Calculated properties

Ba2PdGa2 (space group C2/m), (001) surface, 10.6 Å film by LDA (remark: doubtful: it includes the strain energy of another functional's geometry) -> surface energy per unit area 0.74 J m-2
D024 TiPd<sub>3</sub> (space group P6<sub>3</sub>/mmc, no. 194), As incorporated on the Ti sublattice (site 2 of 2), As doping level: 8.33% by r²SCAN -> cell length a 5.516 Å, lattice parameter c 8.983 Å, average distance from the dopant site to its 12 nearest neighbors 2.788 Å, volume change per atom 0.270 %
(110)-oriented Ti<sub>2</sub>Pt<sub>2</sub>InBi surface (space group I-42d, no. 122), t<sub>film</sub> = 4.4 Å by HSE06 -> calculated E<sub>gap</sub> 0.30 eV
(100)-oriented ordered AlAs<sub>0.2</sub>Sb<sub>0.8</sub> surface (space group Imm2, no. 44), t<sub>film</sub> = 8.6 Å by MS-PBEl -> conduction band minimum below the vacuum level 4.04 eV
ordered Mg<sub>0.4</sub>Cd<sub>0.6</sub>Se<sub>0.4</sub>Te<sub>0.6</sub> (space group F222, no. 22) by HSE06 -> cell volume per atom 32.0 Å^3/atom
AgHg<sub>2</sub>BS<sub>4</sub> (space group Pmn2<sub>1</sub>, no. 31), In incorporated on the Hg sublattice, on 1 of 8 sublattice sites by HSE06 (remark: doubtful: it includes the strain energy of another functional's geometry) -> substitution energy E<sub>sub</sub> 0.32 eV
CaCu2Zn2 (space group I4/mmm) by vdW-DF-cx -> near-Fermi-level density of states (DOS, window half-width ≈ 0.4 eV) 0.458 states/eV per atom
(11-20)-oriented BaAg<sub>2</sub> surface (space group P6/mmm, no. 191), t<sub>film</sub> = 7.2 Å by HSE06 -> work function φ 2.91 eV
CeAgCd<sub>2</sub> (space group Fm-3m, no. 225), neutral Ag-on-Cd antisite, 32 atoms per supercell by PBEsol (remark: doubtful) -> net magnetic moment of the simulation cell (spin only) 5.742 Bohr magnetons
SrPt2GaGe (space group P4/nmm), neutral Ga interstitial, 30-atom cell, from the pure elements by optB88-vdW (remark: doubtful: it includes the strain energy of another functional's geometry) -> E<sub>f</sub> 2.27 eV
Pt3AuSb8 (space group R-3) by PBEsol -> formation energy from the elements -0.39 eV per atom
Ca<sub>8</sub>Ir<sub>8</sub>SO<sub>27</sub> (space group C2, no. 5) by r²SCAN -> near-Fermi-level density of states (DOS, window half-width ≈ 0.4 eV) 0.648 states/eV per atom
MgVN2 (space group R-3m) by r²SCAN+SOC -> calculated E<sub>gap</sub> 0.00 eV
Bi<sub>2</sub>Te<sub>3</sub> (space group Pnma, no. 62), isolated sheet, layer count 2 by rVV10 -> valence band maximum below the vacuum level 5.13 eV [expt.: Bi2Te3 (R-3m): ionisation energy = 5.3 eV (photoemission threshold)]
(100)-oriented ordered Hg<sub>0.2</sub>Zn<sub>0.8</sub>Te surface (space group Imm2, no. 44), t<sub>film</sub> = 6.5 Å by HSE06 -> calculated lowest direct bandgap 2.320 eV
(100)-oriented Mg<sub>8</sub>Bi surface (space group I4/mmm, no. 139), t<sub>film</sub> = 14.6 Å by MS-PBEl -> near-Fermi-level density of states (DOS, window half-width ≈ 0.2 eV) 0.402 states/eV per atom